First-principles data

Ti5VC3 in C2/m / r2SCAN, for the best-conducting or the mean polarisation (remark: above a zero of ε1 at 1.07 eV that is too damped to count) / energy of the lowest plasmon for the best-conducting or the mean polarisation: 16.74 eV
Rh3Al4 in R-3m / r2SCAN+D4, for the best-conducting or the mean polarisation (remark: above a zero of ε1 at 3.23 eV that is too damped to count) / energy of the lowest plasmon for the best-conducting or the mean polarisation: 20.04 eV